First-principles data

* Cr5B2P in No. 69, Sb-on-Cr substitution (Sb_Cr) (9-fold site), 1/20 substitution: DFT (PBEsol) electronic density of states near the Fermi level (within about 0.4 eV) 0.986 states/eV per atom
* TaGaOBr2Cl2 in No. 1: rev-vdW-DF2 harmonic mean of the directional hole effective masses 0.718 m0, E_mix (ref. TaGaOCl4 and TaGaOBr4, both C2) 3.640 meV atom⁻¹
* stibnite Sb2S3 in Pnma: rev-vdW-DF2 calculated largest energy gap near the Fermi level 1.264 eV, calculated highest occupied to lowest unoccupied eigenvalue gap 1.264 eV; vs experiment: band gap 1.7 eV (orthorhombic, 300 K)
* ScIn7N8 in No. 12, neutral Li at an interstitial site (Li_i), 32-site supercell: SCAN+rVV10 calculated largest energy gap near the Fermi level 0.661 eV, calculated highest occupied to lowest unoccupied eigenvalue gap 0.000 eV